| Formula | Symmetry | Case | Method | Remark | Substitution energy [eV] |
|---|---|---|---|---|---|
| Ni6HfGe4 | P-6m2 | Cu substituting for Ni (11-fold site), 1 in 18 | HSE06 | - | 0.68 |
| NaCoNi$_{2}$O$_{6}$ | C2/m | F substituting for O (site 1 of 2), 1 out of 30 | PBEsol | - | -0.59 |
| BiRhF$_{6}$ | R$\bar{3}$ | Co substituting for Rh, 1 out of 4 | r2SCAN+rVV10 | doubtful: the run may have ended in a false, metastable or unconverged electronic or spin state | -1.29 |
| SrCuO$_{2}$ | Cmcm | Sc substituting for Sr, 1 out of 8 | HSE06 | doubtful: it relaxed to a cell whose proportions differ from the given one's by over 8% | -1.46 |
| Cu$_{2}$ZnSnSSe$_{3}$ | P1 | Pb substituting for Sn, 1 out of 4 | r2SCAN+rVV10 | - | 0.64 |
| hcp Al | - | substitutional Ga, 1 out of 48 | LDA | doubtful: it includes the strain energy of another functional's geometry | 0.06 |
| La$_{2}$LuScO$_{6}$ | P$\bar{6}$m2 | Cl substituting for O (next to 3 Lu), 1 out of 24 | SevenNet-0 (machine-learned potential) | doubtful: the cell, or its vacuum, may be too small for this result | 3.28 |
| TaNbCo | Fmmm | Zn substituting for Co, 1 in 12 | r²SCAN | - | 0.78 |
| Au4Cu5 | I4/mmm | Pt substituting for Cu (next to 6 Au and 6 Cu), 1 in 15 | MS-B86bl | doubtful: it includes the strain energy of another functional's geometry | -0.05 |
| YAlGeO$_{5}$ | Pbam | F substituting for O (next to 2 Ge), 1 out of 20 | PBEsol | - | 1.57 |
| Ag3Cu3Sn2 | P4mm | Cd substituting for Sn (next to 4 Ag and 8 Cu), 1 in 8 | SevenNet-l3i5 (machine-learned potential) | - | -0.02 |
| In$_{7}$AlP$_{4}$As$_{4}$ | Cm | Se substituting for P (site 2 of 4), 1 out of 12 | LDA | doubtful: it includes the strain energy of another functional's geometry | -0.04 |
| Ba2Au3Ga4Ge | C222 | Si substituting for Ga (site 2 of 3), 1 in 12 | rev-vdW-DF2 | doubtful: it includes the strain energy of another functional's geometry | 0.33 |
| Sn$_{2}$S$_{3}$Te | P1 | As substituting for Te (site 1 of 2), 1 out of 4 | HSE06+D3(BJ) | doubtful | 0.76 |
| perovskite SrSnO$_{3}$ | Pnma | Na substituting for Sr, 1 out of 8 | r2SCAN+D3(BJ) | doubtful: it includes the strain energy of another functional's geometry | 5.40 |
| Y$_{2}$MnPt$_{3}$Si$_{4}$ | P$\bar{4}$m2 | Mg substituting for Mn, 1 out of 4 | HSE06 | doubtful: it includes the strain energy of another functional's geometry | -7.39 |
| chalcopyrite AgAlS$_{2}$ | I$\bar{4}$2d | Re substituting for Ag, 1 out of 8 | WC | doubtful: it includes the strain energy of another functional's geometry | 4.48 |
| caesium silver indium chloride | I4/mmm, #139 | S_Cl center, 1-in-18 replacement | LDA | doubtful: it includes the strain energy of another functional's geometry | 2.70 |
| Ru$_{2}$B$_{3}$ | P6$_{3}$/mmc | P substituting for B (6-fold site), 1 out of 24 | MACE-MPA-0 (machine-learned potential) | - | 0.17 |
| Mg$_{5}$La$_{2}$Y | C2/m | Hf substituting for Y, 1 out of 4 | SCAN+rVV10 | doubtful: it includes the strain energy of another functional's geometry | 1.17 |
| TaPd$_{6}$Bi | P4/mmm | Cd substituting for Pd (next to 8 Pd and 4 Ta), 1 out of 24 | HSE06 | - | 1.31 |
| AlB2-type VB$_{2}$ | P6/mmm | Ru substituting for vanadium, 1 out of 8 | PET-OMat-S (machine-learned potential) | - | 2.90 |
| thortveitite (Sc$_{2}$Si$_{2}$O$_{7}$) | - | Pb substituting for Sc, 1 out of 6 | SevenNet-0 (machine-learned potential) | - | 6.78 |
| LiNbO3-type ZnSnO3 | R3c | Nb substituting for Zn, 1 in 8 | HSE06 | doubtful: it includes the strain energy of another functional's geometry | 0.95 |
| NbSnS$_{3}$Se | P3m1 | Bi substituting for Sn (next to 6 S), 1 out of 6 | rVV10 | - | 1.27 |
| LaCoO3 | R-3c | Y substituting for La, 1 in 8 | HSE06 | - | 0.07 |
| monoclinic ZrO2 | P21/c | Sb substituting for Zr, 1 in 16 | MACE-MPA-0 (machine-learned potential) | - | 6.51 |
| chalcopyrite CuInS$_{2}$ | - | Fe substituting for In, 1 out of 8 | HSE06 | doubtful: it includes the strain energy of another functional's geometry | 0.44 |
| V$_{2}$Ir$_{3}$Al | P4/mmm | Sn substituting for Al, 1 out of 4 | rVV10 | doubtful: it includes the strain energy of another functional's geometry | 2.51 |
| 2H-NbS$_{2}$ | P6$_{3}$/mmc | In substituting for Nb, 1 out of 8 | PBEsol | doubtful: it includes the strain energy of another functional's geometry | 4.14 |
| CsBeBr$_{3}$ | R3m | Se substituting for Br, 1 out of 27 | r2SCAN+D3(BJ)-ATM | - | 2.63 |
| wurtz-stannite MgCu$_{2}$SiS$_{4}$ | - | B substituting for Si, 1 out of 4 | WC | doubtful: it includes the strain energy of another functional's geometry | 1.00 |